Rb2AgIn7 (space group P4mm), (100) surface / r²SCAN / γ_surf: 0.44 J m-2
MgBeSi₂As₄ (space group I4̄, no. 82) / r2SCAN+rVV10 / calculated minimum vertical gap between the valence and conduction bands: 1.42 eV / bandgap calculated with spin–orbit coupling (SOC): 1.33 eV
Nb₂C (space group P3̄m1, no. 164), Ge as a dilute alloying solute / r²SCAN / heat of solution of germanium on the niobium sublattice: 2.47 eV / enthalpy of solution of Ge substituting for Nb at the solubility limit: 3.65 eV / Ge_Nb defect relaxation volume ΔV_rel: -0.5 Å^3 / Eb(Ge_Nb–vacancy): 1.55 eV
LaAu(1 0 1) slab (space group Cmcm, no. 63) / r²SCAN / WF: 2.88 eV
TaSe₃ (space group P2₁/m, no. 11) / r2SCAN+D4 / modulus of elasticity in shear: 25 GPa / Young's modulus: 63 GPa
CuPN2 (space group I-42d), (102) surface / HSE06, as a correction to r2SCAN+rVV10 (remark: a learned potential puts a cut that couldn't be used 0.13 J/m² lower) / HSE06 ionization potential of the most stable surface: 5.97 eV / HSE06 electron affinity: 2.70 eV
TiNiIr2 (space group P4/mmm), neutral Ti vacancy / r²SCAN / vacancy-induced Δμ_tot: 0.00 Bohr magnetons
Ba₃Bi₅ (space group Fdd2, no. 43) / PBEsol / atomic volume: 37.6 Å3/atom
LiPN₂ (space group I4̄2d, no. 122) / HSE06+D3 / heat of formation: -1.02 eV/atom
MnCo5Al4 (space group P4/mmm), (110) surface, slab: large / RPBE / RPBE ΔE_ads(*O): -0.59 eV
Ti₄SiN₃ (space group P6₃/mmc, no. 194), neutral V_{N}, at the N-rich extreme / r²SCAN / formation energy E_f: 2.99 eV
ordered In₀.₂₅Ga₀.₇₅N (space group Cm, no. 8), Cd_{Ga} / r2SCAN, against HSE06's band edges / ionisation energy of the defect's deepest level with respect to the closer band edge: 0.45 eV / cadmium acceptor ionization energy: 0.45 eV
YMg3Ni (space group Cmcm) / r2SCAN+rVV10 / calculated electronic band gap: 0.00 eV
InAl3As4 (space group P-43m) / r²SCAN / modulus of elasticity in shear: 40 GPa / Young's modulus: 101 GPa
ErCoGa (space group Pnma, no. 62) / PBEsol / heat of formation: -0.54 eV/atom
Pd₄Se (space group P4̄2₁c, no. 114) / r²SCAN / degree of elongation of the equilibrium particle shape: 1 / Wulff shape flatness: 1.057 / fractional area of the dominant set of symmetry-equivalent faces on the Wulff polyhedron: 22 % / area-averaged γ of the equilibrium crystal shape (ECS): 1.16 J m-2 / E_f of a 5 nm nanoparticle: -0.033 eV/atom / sphericity of the Wulff shape: 0.98